Simulation summary

| Formula | Symmetry | Case | Method | Result |
|---|---|---|---|---|
| monoclinic SnSi$_{3}$CGe$_{3}$ | Cm | +0.75% [010] uniaxial strain | DFT-PBE | longest Sn–neighbour distance in the first coordination sphere 2.262 angstrom; strain averaged over the two transverse directions -0.147 % |
| SnSi3C2Ge2 | Pm | -1.6% biaxial strain in the (010) plane | DFT-r2SCAN | longest Sn–neighbour distance in the first coordination sphere 2.220 angstrom; strain perpendicular to the (010) plane 0.770 % |
| triclinic ordered Sn$_{0.5}$Ge$_{0.5}$Se$_{0.5}$S$_{1.5}$ | P1 | -1% [001] uniaxial strain | DFT-PBEsol | longest Sn–neighbour distance in the first coordination sphere 2.539 angstrom; strain averaged over the two transverse directions 0.412 % |
| monoclinic ordered Sn$_{0.2}$Ge$_{0.8}$S$_{0.2}$Se$_{0.8}$ | C2/m | +1.5% (001) biaxial strain | DFT-PBEsol | longest Sn–neighbour distance in the first coordination sphere 2.928 angstrom; strain perpendicular to the (001) plane -0.912 % |